First-principles data

## NiSeS5F2 (space group P1)
HSE06 hybrid DFT results
remark: doubtful: it includes the strain energy of another functional's geometry
mixing energy relative to NiS6F2 and NiSe6F2 in the P-1 structure: -0.061 meV/atom